Q: What does DFT (PBE) give for Au₂Cu intermetallic (space group P-3m1, No. 164)?
A: The lattice parameter a is 2.896 Å and the c is 6.702 Å.

Q: What does DFT (PBEsol) give for AlCdZr₂Ni₄In₂ (space group Amm2, No. 38)?
A: The formation energy from the elements is -0.30 eV/atom.

Task: estimate the MACE-MPA-0+D3(BJ) (machine-learned potential) result for a gold atom occupying a magnesium lattice site (Au(Mg)) in MgAl₂SiO₆ (space group P-3m1, No. 164) (on 1 of 4 sublattice sites).
Answer: substitutional energy 7.84 eV

Q: What does MACE-MPA-0+D3(BJ) (machine-learned potential) give for Na₄Zn₂SnGeO₈ (space group P-1, No. 2)?
A: The Hill-averaged shear modulus G_H is 63.28 GPa, the Hill-averaged Young's modulus is 159.3 GPa, the maximum phonon frequency at Γ (simulation cell) is 601.9 1/cm, the Na₂ZnGeO₄–Na₂ZnSnO₄ mixing energy (C2/m endmembers as reference) is 4.020 meV/atom, the Poisson's ratio (Voigt–Reuss–Hill average) is 0.259 and the aggregate compressional wave velocity V_P is 6.187 km s⁻¹.

Task: estimate the HSE06@PBE result for an arsenic atom occupying a phosphorus lattice site (As(P)) in KH₂PO₃Te (space group Cm, No. 8) (on 1 of 4 sublattice sites).
Answer: calculated max. energy gap near E_F 3.095 eV and calculated energy of the lowest unoccupied state relative to the highest occupied state 3.095 eV

Q: What does DFT-LDA give for a (010) slab of CoPtGeSi (space group Pmc2₁, No. 26) (6.0 Å thick film)?
A: The density of states within about 0.2 eV of the Fermi energy is 0.566 states/eV per atom.

Q: What does vdW-DF2 give for a neutral vacancy on the tellurium sublattice (V(Te)) (site 2 of 2) in In₄Te₂SeS (space group P3m1, No. 156) (32-atom supercell)?
A: The calculated energy of the lowest unoccupied state relative to the highest occupied state is 0.158 eV.

Q: What does DFT (PBE) give for a (11-20) slab of In₃As₂Sb (space group P3m1, No. 156) (4.4 Å thick film)?
A: The EA is 3.40 eV.